triclinic CuMn₂P₂O₈ [P1̄]; r²SCAN+U; ρ 3.93 g/cm^3; formation energy with respect to competing phases -17 meV per atom
monoclinic Au₂Ni₄Si₇ [C2/m]; DFT (r2SCAN); ρ 7.66 g/cm^3; formation energy with respect to competing phases -2 meV per atom; E_coh 4.79 eV atom⁻¹; N(EF) 0.14 per eV per atom
monoclinic TaFeSr₂O₆ [P2₁/c]; DFT (r2SCAN); total magnetic moment per atom 0.00 μ_B/atom
FeSi-type CoSi, (100) facet, NSP calculation; DFT (r2SCAN); specific surface energy 2.11 J/m^2